Calculated properties

With r²SCAN+rVV10, we obtain for neutral interstitial P in In₃AlP₂Sb₂ [Cmm2] (32 atoms/cell) a computed largest eigenvalue gap in the neighborhood of the Fermi level of 0.222 eV and a computed energy gap between occupied and unoccupied states of 0.222 eV.
With PBEsol+DMFT, we obtain for a neutral O vacancy in ScNiNO [Pmmm] (32 atoms/cell) a largest paramagnetic-state d-shell local moment at long times of 1.787 μB and a largest equal-time local magnetic moment of any d shell of 1.868 μB.
Calculations on the (101̄0) facet of PdNi₅ [P3̄m1] (film 8.8 angstroms in thickness) with PBEsol yield a γ_surf of 2.27 J m⁻².
Calculations on neutral interstitial Si in SnSi₉ [I4̄] (30 atoms/cell) with PBEsol yield a computed largest eigenvalue gap in the neighborhood of the Fermi level of 0.399 eV and a computed energy gap between occupied and unoccupied states of 0.000 eV.
Calculations on Y2AlCo2Ir [C2/m] with SCAN+rVV10 yield a ΔHf of -0.54 eV per atom.
With BEEF-vdW, we obtain for substitutional Sb on the Ge site in Ti₅Ge₃ [P3̄1m] (1 of 18 replaced) a substitutional energy of 0.72 eV.
Calculations on TiMo₂NbTe₈ [Pmm2] with r²SCAN+rVV10 yield a ΔHf of -0.43 eV per atom.
Calculations on LaCo₂Ga₅ [Immm] with r2SCAN yield a ΔHf of -0.42 eV per atom.
With r²SCAN+rVV10, we obtain for Bi substituting for Si in Ni3Si [Pm-3m] (1 in 8) an electronic density of states near the Fermi level (within about 0.4 eV) of 0.581 states/eV per atom.
Calculations on substitutional Sc on the Zn site in wurtzite ZnTe (1 of 18 replaced) with LDA (remark: doubtful: the moment doesn't fit the electron count, so bands are partly filled on this k-mesh) yield a total spin moment per cell of 0.702 μB and a maximum spin magnetic moment on a single atom of 0.435 μB.
Calculations on a neutral Y vacancy in a sheet of Y₂GeCl₂ (45 atoms/cell) with PBEsol (remark: doubtful) yield a work function of 4.20 eV.
With HSE06, we obtain for the (111) facet of L12 VPd₃ (film 8.9 angstroms in thickness) an electronic density of states near the Fermi level (within about 0.2 eV) of 0.399 states/eV per atom, a DOS spin polarization near EF of 16.01 % and a maximum spin magnetic moment on a single atom of 2.306 μB.
Calculations on the (112̄0) facet of InGaPSb [P3m1] (film 6.3 angstroms in thickness) with r2SCAN (remark: doubtful: it includes the strain energy of another functional's geometry) yield a γ_surf of 0.34 J m⁻².
With r2SCAN, we obtain for a neutral Ba vacancy (12-fold site) in Ba₂CaAu [R3m] (28 atoms/cell) an electronic density of states near the Fermi level (within about 0.4 eV) of 1.059 states/eV per atom.
Calculations on the (100) facet of LaPd₂GaGe [P4/nmm] (film 8.6 angstroms in thickness) with HSE06 yield an electronic density of states near the Fermi level (within about 0.2 eV) of 0.450 states/eV per atom.
Calculations on Be₂GeSiAsP₃ [P1] with MACE-MPA-0+D3(BJ) (machine-learned potential) yield a ΔHf of -0.29 eV per atom.
Calculations on the (110) facet of Cr₂Al₃ [P4₁32] (film 9.1 angstroms in thickness) with HSE06 (remark: doubtful: it includes the strain energy of another functional's geometry) yield a γ_surf of 2.25 J m⁻².
With HSE12, we obtain for the (110) facet of MnPd₃Al₄ [P4/mmm] (film 6.3 angstroms in thickness) (remark: doubtful) a work function of 4.86 eV.
With PBEsol, we obtain for Al substituting for Pt in MgHfPtZn [F-43m] (12.5% Al) an electronic density of states near the Fermi level (within about 0.4 eV) of 0.361 states/eV per atom.
With PBEsol, we obtain for Hf8Co4Sn3Sb [Cm] a ΔHf of -0.43 eV per atom.
Calculations on Ba₂ZnAl₇ [P4̄m2] with vdW-DF-cx yield an electronic density of states near the Fermi level (within about 0.4 eV) of 0.305 states/eV per atom.
With HSE06+D3(BJ), we obtain for neutral O at an interstitial site in ZrTi₂Sn₂S₁₀ [P3m1] (45 atoms/cell) a computed largest eigenvalue gap in the neighborhood of the Fermi level of 0.996 eV and a computed energy gap between occupied and unoccupied states of 0.996 eV.
Calculations on NbRuCo₄ [F4̄3m] with r2SCAN yield an electronic density of states near the Fermi level (within about 0.4 eV) of 0.943 states/eV per atom, a DOS spin polarization near EF of -48.29 % and a maximum spin magnetic moment on a single atom of 1.875 μB.
Calculations on Sc2PbHfO6 [R3] with HSE06 yield a computed largest eigenvalue gap in the neighborhood of the Fermi level of 4.301 eV and a computed energy gap between occupied and unoccupied states of 4.301 eV.
Calculations on a (111) film of CeO2 (about 9 Å thick) with MS0 yield an ionization energy of 6.48 eV.
With HSE06, we obtain for the (101̄0) facet of Sr₃AuIn₃Ge₂ [P6̄2m] (film 6.5 angstroms in thickness) (remark: doubtful: it includes the strain energy of another functional's geometry) a γ_surf of 0.85 J m⁻².
With PBEsol, we obtain for Sn substituting for Al (site 1 of 4) in Ga2Al2NP3 [Pm] (1 in 8) a substitutional energy of 1.81 eV.
Calculations on P substituting for Mg in MgCu2O3 [Pmmn] (1 in 8) with r2SCAN yield a lattice parameter along the a axis of 4.046 Å, a lattice parameter b of 9.439 Å, a c-axis lattice parameter of 3.104 Å, a mean dopant–neighbour distance over the 6 closest atoms of 1.745 Å and a volumetric strain based on volume per atom of -0.829 %.
With SCAN, we obtain for a neutral vanadium vacancy in Mg₃VO₄ [Pm3̄m] (32 atoms/cell) (remark: doubtful: the moment doesn't fit the electron count, so bands are partly filled on this k-mesh) a computed largest eigenvalue gap in the neighborhood of the Fermi level of 1.927 eV and a computed energy gap between occupied and unoccupied states of 0.000 eV.
With HSE06, we obtain for BaAl4O7 [C2/c] a computed largest eigenvalue gap in the neighborhood of the Fermi level of 5.428 eV and a computed energy gap between occupied and unoccupied states of 5.428 eV.
With r2SCAN, we obtain for Ta substituting for Hf (next to 6 N) in Hf2VCN2 [P3m1] (1 in 8) (remark: doubtful: the cells may differ in a second way, such as a distortion that only some of them made, so their differences needn't come from the stated change) a substitutional energy of 1.74 eV.
With LDA, we obtain for substitutional S on the P site in Ga₄PAs₃ [P4̄m2] (1 of 4 replaced) (remark: doubtful: it includes the strain energy of another functional's geometry) a substitutional energy of 0.16 eV.